CoGeTi (Pnma) by r2SCAN => formation enthalpy -0.57 eV/atom
Os2ReU2 (Cmcm) by r2SCAN => formation enthalpy -0.09 eV/atom
CaPtSb (Pnma) by r2SCAN+rVV10 => formation enthalpy -1.08 eV/atom
AcBPt3 (P4mm) by PBE => formation enthalpy -0.82 eV/atom
BIr3Sc (Pm-3m) by r2SCAN => formation enthalpy -0.70 eV/atom
BaCrO4 (P21/m), treated as non-magnetic by PBE => formation enthalpy -2.42 eV/atom; vs experiment: BaCrO4 (Pnma): formation enthalpy -1446 kJ/mol (298 K)
N8Na4Si5 (C2) by r2SCAN => formation enthalpy -1.05 eV/atom
GdIr3Sb3Zr2 (Imm2) by r2SCAN => formation enthalpy -1.01 eV/atom